Sn<sub>3</sub>SiO<sub>8</sub> (P2) by mBJ => theoretical band-gap energy 3.12 eV
CuLuK<sub>2</sub>I<sub>6</sub> (Fm-3m) by HSE06 hybrid DFT => theoretical band-gap energy 2.83 eV
CrO (P4<sub>2</sub>/mmc) by GGA-PBEsol => theoretical band-gap energy 0.33 eV
BaLiP (P-6m2), cell parameters taken from LiBaAs by GW (G0W0@PBE) => theoretical band-gap energy 1.24 eV
SnBiSbSe4 (R3m), +2% uniaxial strain along [0001] by WC => theoretical band-gap energy 0.00 eV
NbBiLi<sub>2</sub>O<sub>6</sub> (R3), uniaxial strain ε = +1.5% along [0001] by GW (G0W0@PBE) => theoretical band-gap energy 2.59 eV
NbTaK<sub>2</sub>O<sub>6</sub> (R3m) by HSE06@PBE => theoretical band-gap energy 4.08 eV [measured: KTa0.5Nb0.5O3 (alloy): band gap 3.6 eV]
TlRb<sub>2</sub>SbCl<sub>6</sub> (Fm-3m) by GLLB-SC => theoretical band-gap energy 2.25 eV
W3Mo (P2/m), -1.5% uniaxial strain along [100] by WC => theoretical band-gap energy 0.00 eV
Sr<sub>2</sub>BaS<sub>3</sub> (P-3m1) by WC => theoretical band-gap energy 2.12 eV
ScP<sub>2</sub>S<sub>4</sub>Br (P4/mmm) by SCAN => theoretical band-gap energy 0.00 eV
NaCl-type RbBr, +3% isotropic strain within the (110) plane by GGA-PBEsol => theoretical band-gap energy 4.11 eV [measured: unstrained RbBr (rocksalt, Fm-3m): band gap 7.4 eV]